Computed values

monoclinic ordered ScAgAl0.5In0.5 in Pm, No. 6 by r²SCAN+SOC -> volume per atom 19.8 Å³ per atom
cubic HfAu2Zn in Fm-3m, No. 225 by LDA -> DOS near E_F (about ±0.2 eV) 0.419 states/eV per atom, avg. Fermi velocity v_F 7.223 10⁵ m/s
B7P2Bi3Sb2 in R3m by r2SCAN -> lowest zone-center optical phonon frequency (negative if imaginary) 42.36 cm⁻¹
trigonal In3GaAl2P6 in P3m1, No. 156 by r2SCAN -> conduction-band effective mass 0.16 m_e
BaSrAuAs in F-43m by r2SCAN -> conduction-band effective mass 0.16 m_e
tetragonal CaZn3Au4 in P4/mmm, No. 123 by LDA -> DOS near E_F (about ±0.2 eV) 0.311 states/eV per atom
monoclinic ordered Mg2In0.5Ga0.5NbN4 in Pm, No. 6 by PBEsol -> bulk modulus K 136 GPa
rhombohedral ZnCrF6 in R-3, No. 148 by SevenNet-0 (machine-learned potential) -> volume per atom 13.5 Å³ per atom
hexagonal ZnWN2 in P6_3/mmc, No. 194 by HSE06 -> calculated minimum direct energy gap 2.374 eV
orthorhombic YCoAl2 in Cmcm, No. 63 by PBEsol+DMFT -> maximum PM-phase persistent d-shell moment 0.128 μB, highest instantaneous on-site magnetic moment of the d electrons 1.368 μB, quasiparticle mass enhancement 1/Z 1.154
orthorhombic ordered In0.8Al0.2Sb in Imm2, No. 44 by r2SCAN -> formation enthalpy -0.24 eV atom⁻¹
Mo2InGaO8 in Imm2 by LDA -> DOS near E_F (about ±0.4 eV) 0.451 states/eV per atom, DOS spin polarization near E_F 14.46 %, highest spin moment of any atom 0.749 μB
tetragonal PtNi2Co3 in P4/mmm, No. 123, using the PtNi2Al3 cell parameters by r²SCAN+rVV10 -> calculated band gap E_g 0.00 eV
tetragonal Mo2Al in I4/mmm, No. 139 by PET-MAD-S 1.6 (machine-learned potential) -> volume per atom 15.4 Å³ per atom
monoclinic ordered Na0.5Li0.5ZnI3 in Cm, No. 8 by PET-MAD-S 1.6 (machine-learned potential) -> lowest zone-center optical phonon frequency (negative if imaginary) 26.48 cm⁻¹
hexagonal Ta3V2N5 in P-6m2, No. 187 by SevenNet-0 (machine-learned potential) -> C44 24.46 GPa, Poisson's ratio (Hill) 0.377, longitudinal sound velocity v_l (polycrystalline) 5.718 km s⁻¹, transverse wave speed c_T in a polycrystalline solid 2.538 km s⁻¹, θ_D from elastic constants 393.1 K
cubic Ag3SO4F in P-43m, No. 215 by SevenNet-0 (machine-learned potential) -> formation enthalpy -0.91 eV atom⁻¹
SrAgSn3 in I4mm by r2SCAN -> volume per atom 28.1 Å³ per atom
PtN2 in Pa-3, +2.4% biaxial strain in the (001) plane, other dimensions held by PBEsol -> calculated minimum direct energy gap 1.233 eV
monoclinic CuHg2GaTe4 in Cm, No. 8, using the CuHg2InTe4 cell parameters by MACE-MPA-0 (machine-learned potential) (remark: without LO-TO splitting) -> highest Γ-point phonon frequency 162 cm⁻¹
Zn2SiO4-III in Pnma, +1.5% shear strain between [001] and [010] by r2SCAN (remark: without LO-TO splitting) -> highest Γ-point phonon frequency 1026 cm⁻¹
triclinic ordered CoIrSb2Te0.5Se1.5 in P1, No. 1 by revPBE0 -> calculated band gap E_g 2.07 eV
tetragonal ordered AlP0.25As0.5Sb0.25 in P-42m, No. 111 by GFN1-xTB (tight binding) -> lowest zone-center optical phonon frequency (negative if imaginary) 28.25 cm⁻¹
orthorhombic MoPtNi2 in Pmm2, No. 25 by PBEsol -> lowest zone-center optical phonon frequency (negative if imaginary) 119.9 cm⁻¹, electronic mean free path ℓ at room temperature 6.683 nm